First-principles data

At the RPBE level, Si (space group Fd-3m) (fully relaxed (111)[11-2] shear deformation) (remark: not checked against measurements) shows an engineering shear strain γ$_{m}$ corresponding to the stress maximum of 28 %.

At the transition-state theory on HSE06-D3(BJ)//r²SCAN+rVV10 with a CCSD(T) cluster correction level, the reaction SnH4(g) → SnH3* + H* (dissociative adsorption) at two bonded surface atoms (bare Ge and bare Ge) on otherwise H-passivated Ge(110) surface (lateral cell area of 1.36 nm²) (remark: r2SCAN+rVV10 missed its lab check on barriers) shows a log10 r (r in s⁻¹ per free site), from the gas phase at 1 Torr and 300 °C of 2.8, a log10 r (r in s⁻¹ per free site), from the gas phase at 1 Torr and 400 °C of 2.7, a log10 r (r in s⁻¹ per free site), from the gas phase at 1 Torr and 500 °C of 2.7, a lg(k/s⁻¹), adsorbed state → TS, at 300 °C of 8.7, a lg(k/s⁻¹), adsorbed state → TS, at 400 °C of 9.2 and a lg(k/s⁻¹), adsorbed state → TS, at 500 °C of 9.6.

According to ωB97M-V//ωB97X-D3(BJ), the gas-phase protolysis Mo(CH2CHCH2)Cp(CO)2 + N2H4 → Mo(CH2CHCH2)(NH2NH)(CO)2 + CpH (remark: this method missed its lab check on transition metals' reaction enthalpies) has a reaction enthalpy ΔH$_{r}$ (298 K) of 140.8 kJ mol⁻¹, a Gibbs free energy of reaction at 100 °C and 1 bar of 131.7 kJ mol⁻¹, a Gibbs free energy of reaction at 200 °C and 1 bar of 129.1 kJ mol⁻¹, a Gibbs free energy of reaction at 300 °C and 1 bar of 126.5 kJ mol⁻¹ and a Gibbs free energy of reaction at 400 °C and 1 bar of 123.8 kJ mol⁻¹.

According to r²SCAN+rVV10, (cyclopentadienyl)tris(dimethylamido)hafnium adsorbed on a full inhibitor layer of pivalic acid (bound by tBuCOOH + OH* → C5H9O2* + H2O; 3.3 per nm²), less one molecule per cell, on OH-terminated amorphous HfO$_{2}$ (6.7 OH nm⁻²) (slab cell with a surface area of 1.19 nm²) (remark: not checked against measurements; one patch of a glass that a learned potential made) has a molecular ΔE$_{ads}$ (negative for binding) of -1.08 eV.

According to RPBE on rescaled PBEsol geometries, atomic hydrogen adsorbed on the (0001) surface of Ru (space group P6$_{3}$/mmc) (A step (close-packed, square microfacet) of the unreconstructed stepped (01-19) surface, 10.5 Å mean terrace width, A/B steps alternating, 1 H every 8.1 Å along the step) (remark: not checked against measurements; the binding is too near zero to tell its sign) has a step-edge binding energy E$_{b}$ (most favourable terrace site to most favourable step site, positive for attraction to the step) of 0.01 eV, a change in step formation energy per unit length when H moves from a terrace site to a step site of -1 meV/Å, a log₁₀(θ$_{step}$/θ$_{terrace}$) for the most favorable step and terrace sites in the dilute Boltzmann limit at 25 °C of 0.2, a log₁₀(θ$_{step}$/θ$_{terrace}$) for the most favorable step and terrace sites in the dilute Boltzmann limit at 200 °C of 0.1 and a log₁₀(θ$_{step}$/θ$_{terrace}$) for the most favorable step and terrace sites in the dilute Boltzmann limit at 400 °C of 0.1.

According to DD-RSH-CAM, a Fe-for-Al substitution in zincblende AlSb (remark: spin-orbit coupling matters here, and is left out; less sure for a partly filled d or f shell; this method missed its lab check) has a transition level ε(0/1−) measured from the VBM of 0.26 eV and a transition level ε(0/1−) measured down from the CBM of 1.53 eV.

At the optB88-vdW//rev-vdW-DF2 level, the reaction step Ta(NH)F$_{5}$(ad) → Ta(HF)NF$_{4}$(ad) over ε-TaN(10-11) with nitrogen termination (remark: the same calculation in rev-vdW-DF2 missed its lab check; a lower path, on which other bonds change too, may exist; the barrier may be far too high, as the path may not begin at the reactant's lowest pose; only an estimate, as no saddle converged) shows a transition-state energy relative to the adsorbed reactant of 2.16 eV.

At the scalar-relativistic LDA level, the silicon–chromium neutral-atom pair in isolation (lowest-energy state found, with respect to the isolated atoms) (remark: not checked against measurements) shows an interaction energy at a separation of 0.45 Å of 950.2 eV, an interaction energy at a separation of 0.5 Å of 703.5 eV, an interaction energy at a separation of 0.6 Å of 413.7 eV, an interaction energy at a separation of 0.7 Å of 261.8 eV, an interaction energy at a separation of 0.8 Å of 165.4 eV and an interaction energy at a separation of 0.9 Å of 100.3 eV.

At the r2SCAN level, Ti-doped polar orthorhombic ZrO$_{2}$ (Pca2₁) with Ti on 6.25% of cation sites ((001) thin film under +2% epitaxial strain, equal biaxial, one Zr$_{30}$Ti$_{2}$O$_{64}$ SQS supercell, single-domain, Cartesian 1 along the longest lattice vector of the polar cell, 3 along +P with fluorite as the zero of polarization) (remark: not checked against measurements) shows a piezoelectric charge constant d$_{33}$,f of a clamped film, perpendicular to the film plane of -6.75 pm/V.

At the PBEsol (partly with r²SCAN force constants) + T-matrix and Boltzmann transport level, a Cu-for-C substitution in 3C-SiC (space group F-43m) (charge state +3, Cu relaxed off-center, resembling an interstitial–vacancy pair, free-carrier scattering neglected) (remark: the same calculation in r2SCAN missed its lab check on dopants that give free carriers; the defect's scattering is probably a little low; may not be converged in the phonon mesh; from a small supercell, whose images affect the defect strongly) shows a defect concentration giving Δκ$_{L}$/κ$_{L}$,0 = −10% at 300 K of 1.5e+18 cm^-3 and a defect concentration giving Δκ$_{L}$/κ$_{L}$,0 = −50% at 300 K of 3.1e+19 cm^-3.

According to r²SCAN+rVV10, Y,Ge-codoped m-ZrO$_{2}$ (P21/c), 12.5% Y and 6.25% Ge per cation site, compensating V_O on 3.12% of O sites (zero stress, one Zr$_{26}$Y$_{4}$Ge$_{2}$O$_{62}$ special quasirandom structure (SQS)) has a monoclinic angle β of 98.2 degrees and a cell volume normalised by the number of cation sites of 35.49 Å³.

According to rev-vdW-DF2//r²SCAN+rVV10, the reaction [C2H2N3]H* + MoCl5 → [C2H2N3]MoCl4* + HCl at a full inhibitor layer of 1,2,4-triazole (bound by triazole + OH* → C2H2N3* + H2O; 2.7 per nm²), less one molecule per cell, on OH-terminated amorphous Al$_{2}$O$_{3}$ (7.2 OH nm⁻²) (slab cell with a surface area of 1.11 nm²) (remark: not checked against measurements; an unconfirmed saddle; one patch of a glass that a learned potential made; the slab has a lower form) has an E$_{TS}$ relative to the separated reactants of 1.41 eV and a surface reaction barrier starting from the adsorbed state of 2.98 eV.

According to rev-vdW-DF2, W$_{4}$Cl$_{16}$S$_{4}$ in solid form (molecular crystal in the P21/c structure, primitive cell of 2 formula units) (remark: this method missed its lab check on differences between like compounds; melting and decomposition are ignored; this functional's sublimation energies depend on the pseudopotentials) has a log10 of the vapor pressure in Pa at 0 °C of -0.7, a log10 of the vapor pressure in Pa at 25 °C of 0.6, a log10 of the vapor pressure in Pa at 50 °C of 1.6, a log10 of the vapor pressure in Pa at 100 °C of 3.4 and an equilibrium sublimation temperature at p = 1 Torr of 335 K.

According to scalar-relativistic r²SCAN, the chlorine–tungsten neutral-atom pair in isolation (sign convention: + for a positive W end, state: lowest found) has a dipole moment function μ(R) at R = 1.3 Å of -0.07 D, a dipole moment function μ(R) at R = 1.4 Å of 0.12 D, a dipole moment function μ(R) at R = 1.5 Å of 0.23 D, a dipole moment function μ(R) at R = 1.6 Å of 0.23 D, a dipole moment function μ(R) at R = 1.8 Å of 0.81 D and a dipole moment function μ(R) at R = 2 Å of 1.59 D.

According to r²SCAN+rVV10, m-HfO$_{2}$ (P21/c) with Si on 12.5% of cation sites, dopants filling adjacent cation planes in turn normal to the polar-phase b axis (relaxed lattice, Hf$_{28}$Si$_{4}$O$_{64}$ simulation cell) (remark: not checked against measurements; the monoclinic phase is strongly distorted) has a VRH bulk modulus of 214 GPa and an isotropic aggregate shear modulus, (G$_{V}$ + G$_{R}$)/2 of 94 GPa.

According to LAK on r²SCAN geometries, an O atom (bonded to 3 In and 1 Ga; 2.89 Å from the defect) at interstitial H (charge -1; as a hydroxyl; nearest metals Ga at 2.4 Å, In at 2.8 Å, In at 3.0 Å, In at 3.1 Å and In at 3.1 Å) in amorphous In-Ga-Zn oxide (In:Ga:Zn = 10:1:1) (remark: such values missed their lab check; a learned potential made the glass; metals trap two of the electrons, and in HSE06 such forms are almost never as stable as charge +1; includes a lasting rearrangement of the glass) has a nuclear quadrupole coupling constant C_Q of ¹⁷O of -2.58 MHz.

At the RPBE//rev-vdW-DF2 level, the reaction IrO(cod)* → Ir(cod)* + O* on Ir(211) (cod: 1,5-cyclooctadiene) shows a transition-state energy relative to the adsorbed reactant of 0.22 eV.

At the transition-state theory on optB88-vdW//r²SCAN+rVV10 level, the reaction RuCp2 → C10H9Ru* + H* (by C-H scission; RuCp2 = bis(cyclopentadienyl)ruthenium) on bare tungsten(110) (1.13 nm² surface unit cell, gas-phase pressure of 10 Pa) (remark: r2SCAN+rVV10 missed its lab check on sticking probabilities; crowded by its periodic images; with estimated vibrations) shows a log10 k$_{r}$ (reverse reaction, k$_{r}$ in s⁻¹) at 250 °C of 3.7 and a log10 of the reactive sticking coefficient at 250 °C of 0.0.

According to HSE06, O vacancy in the vicinity of the a-Al$_{2}$O$_{3}$/a-HfO$_{2}$ interface (mixed Al/Hf coordination (2 Al, 1 Hf), 1.0 Å inside a-Al$_{2}$O$_{3}$ from interface 2) (remark: one site in one model; not converged with the cell's size; a lower structure may be missing; this method missed its lab check) has a trap energy E$_{T}$ − E$_{V}$ for the +2/0 transition, with respect to the a-HfO$_{2}$ valence band of 3.77 eV, a depth of the (+2/0) defect level below the conduction band edge of amorphous HfO$_{2}$ of 1.78 eV, a trap energy E$_{T}$ − E$_{V}$ for the +2/0 transition, with respect to the a-Al$_{2}$O$_{3}$ valence band of 3.57 eV and a depth of the (+2/0) defect level below the conduction band edge of amorphous Al$_{2}$O$_{3}$ of 1.87 eV.

According to PBEsol ΔSCF on r²SCAN geometries, a pair made of an interstitial H atom and a N-for-O substitution in quartz (SiO$_{2}$) (space group P3$_{2}$21) (charge 0, atom: O with 2 Si at 1.62 Å, 2.3 Å from the defect) (remark: such values missed their lab check) has an O 1s XPS chemical shift relative to the defect-free host of 0.16 eV.

At the r2SCAN level, a Cu interstitial in Cu$_{3}$Al (space group Pmmn) (axes labelled so that a is shorter than b) (remark: not checked against measurements) shows a defect formation energy (effective), E$_{f}$^eff, for the on-stoichiometry crystal at 300 °C of 3.24 eV.

According to LDA, wz-Al$_{0.67}$Sc$_{0.33}$N with a cation-site Y concentration of 8.33% (film orientation (0001), +2% biaxial strain, Al$_{28}$Sc$_{16}$Y$_{4}$N$_{48}$ simulation cell, one quasi-random structure) (remark: not checked against measurements) has a static dielectric tensor component ε$_{11}$ = ε$_{22}$ at constant strain (3 ∥ c) of 10.72 and a c-axis static dielectric constant, strain-clamped of 17.76.

At the RPBE//r²SCAN+rVV10 level, a neutral Sb atom on Ge's site in H-covered Ge(001)-2×1 (lateral cell area of 1.28 nm²) (remark: r2SCAN+rVV10 missed its lab check) shows an energy of the atom in the outermost layer relative to the ninth layer of 0.11 eV, an E$_{seg}$(9→2), negative = favourable of -0.13 eV, an energy of the atom in the third layer between the dimer rows relative to the ninth layer of -0.11 eV, a third-layer segregation energy under a dimer row, referenced to the ninth layer, negative if favourable of -0.10 eV, a segregation energy from the ninth to the fourth atomic layer (between the dimer rows), negative if favourable of -0.14 eV and a ΔE$_{seg}$ (L9 → L4, sub-dimer-row site), <0 favourable of -0.02 eV.

At the r2SCAN level, Sb-substituted Si$_{3}$Ge (P-4m2, 3.12% of Ge atoms replaced, dopant density 3.8×10²⁰ cm⁻³) (periodically doped ordered alloy, neutral impurities, r2SCAN cell parameters from before doping, excluding SOC) (remark: not checked against measurements) shows a number of conduction-band electrons per donor of 1.